Calculated properties

When Ta3WC3(11-20) (R3m) (6.1-Å-thick slab) is calculated with DFT-HSE06, the calculated band gap is 0.0 eV.
We ran TASK on NbW5Mo4 (P4/mmm) (remark: doubtful) and found that its density of states within about 0.2 eV of the Fermi level is 0.522 states/eV per atom.
We ran HLE17 on O-site N (site 6 of 6) in MnI2O6 (P21) (8.33% N substitution) (remark: not the ground state) and found that its net spin moment of the cell is 9 μB and its largest spin moment on one atom is 4.606 μB.
We ran DFT-r2SCAN on Nb-site Na in fergusonite lutetium orthoniobate (C2/c) (substitution level 1/4) and found that its substitution energy is 12.4 eV.
We ran r2SCAN+SOC on Te-site Cl in a sheet of Sc2PTe2 (12.5% Cl substitution) and found that its density of states within about 0.4 eV of the Fermi level is 0.393 states/eV per atom.
When YbMn2Ge2(100) (I4/mmm) (3.9-Å-thick slab) is calculated with HISS, the density of states within about 0.2 eV of the Fermi level is 0.292 states/eV per atom, the spin polarisation near the Fermi level is 31.09 % and the largest spin moment on one atom is 3.972 μB.
When SrPbSe2 (P4/mmm) is calculated with vdW-DF3-opt2, the electron effective mass is 0.15 m_e.
When Br substituting for Cl (6-fold site) in Li6FeCl8 (Fm-3m) (12.5% Br) is calculated with PBEsol+DMFT, the largest lasting moment of a d shell in the paramagnet is 3.870 μB and the largest instantaneous moment of a d shell is 3.887 μB.